Simulation summary

1. Ga2B2NAs3 in Cm, No. 8: DFT-r2SCAN mean B-site bond distance (CN = 4) 2.049 angstrom